First-principles data

* Ca2 Pd3 Si1 [R3̄m, #166], (112̄0) plane strained biaxially by +2%: DFT (PBEsol) average volume per atom 18 Å^3/atom
* Ca1 Cd2 Te5 Zn2 [R3m, #160], -1.5% strain applied along the [0001] axis: r2SCAN+rVV10 average volume per atom 33 Å^3/atom
* BaSr2ZnTe4 [P2/m]: DFT (PBEsol) (remark: without LO-TO splitting) highest Γ-point phonon frequency 161 cm^-1
* SiC (silicon carbide) [P4₂/mnm, #136], (001) plane strained biaxially by +0.8%: r2SCANh theoretical direct gap E_g,dir 4.109 eV; vs observed: unstrained SiC (cubic, F-43m): smallest direct gap = 6.0 eV (300 K)